Calculated properties

| formula | case | theory | net Bader charge on the adsorbate [e] | work function change on adsorption (one adsorbate per 1.57 nm²) [eV] | highest harmonic wavenumber of the adsorbate [cm-1] |
|---|---|---|---|---|---|
| Rh(acac)(CO)(ads) on Rh(111) | acac: acetylacetonate | rev-vdW-DF2 | -0.28 | -0.50 | 3044 |